Computed values

formula; space group; system; functional; remark; result
Pd2LaGe2; I4/mmm; -3% uniaxial strain along [001]; optB88-vdW; -; "density of states N(E) averaged over approximately EF ± 0.2 eV 0.500 states/eV per atom; ΔE vs. the undeformed cell 4.281 meV atom⁻¹; σ_uniaxial (tensile > 0) -2.340 GPa"
molybdenum mononitride; P63/mmc; -2.4% biaxial strain in the (0001) plane; optB88-vdW; -; density of states N(E) averaged over approximately EF ± 0.2 eV 0.364 states/eV per atom
niobium monoarsenide; Fm-3m; -; DFT-LDA; -; density of states N(E) averaged over approximately EF ± 0.2 eV 0.927 states/eV per atom
ZrTiN2; P-6m2; +1.5% biaxial strain in the (0001) plane, other dimensions held; DFT (PBE); -; density of states N(E) averaged over approximately EF ± 0.2 eV 0.269 states/eV per atom
NiCoAl2; P4/mmm; -; DFT-LDA; -; "density of states N(E) averaged over approximately EF ± 0.2 eV 0.562 states/eV per atom; maximum local spin moment 0.000 μB"
ZrBaO2; R3m; -; DFT (PBEsol); -; "density of states N(E) averaged over approximately EF ± 0.2 eV 0.283 states/eV per atom; average band velocity magnitude at EF 1.761 10⁵ m/s"
NiCo2Fe; P-6m2; -; DFT (PBE); -; "density of states N(E) averaged over approximately EF ± 0.2 eV 1.048 states/eV per atom; average band velocity magnitude at EF 2.599 10⁵ m/s; degree of spin polarisation around EF -62.15 %; maximum local spin moment 2.350 μB"
CrLa2MgO6; R-3; -; PBE+U; -; "density of states N(E) averaged over approximately EF ± 0.2 eV 0.474 states/eV per atom; degree of spin polarisation around EF 100 %; maximum local spin moment 2.215 μB"
lanthanum hexaboride; Pm-3m; -1.5% uniaxial strain along [001]; DFT (PBEsol); -; "density of states N(E) averaged over approximately EF ± 0.2 eV 0.124 states/eV per atom; ΔE vs. the undeformed cell 3.525 meV atom⁻¹; σ_uniaxial (tensile > 0) -7.545 GPa"
Cr2HfCN2; I4/mmm; -; DFT (PBE); not the ground state; "density of states N(E) averaged over approximately EF ± 0.2 eV 0.610 states/eV per atom; degree of spin polarisation around EF 60.88 %; maximum local spin moment 2.230 μB"
PtTiSe4; P-3m1; -2% biaxial strain in the (0001) plane; GFN1-xTB (tight binding); doubtful: it relaxed to a cell whose proportions differ from the given one's by over 8%; "density of states N(E) averaged over approximately EF ± 0.2 eV 0.813 states/eV per atom; ΔE vs. the undeformed cell 4.916 meV atom⁻¹; average in-plane stress (σxx + σyy)/2 (tensile > 0) -2.181 GPa"
HgZn2PBi; P4mm; -; DFT (PBE); doubtful; density of states N(E) averaged over approximately EF ± 0.2 eV 0.302 states/eV per atom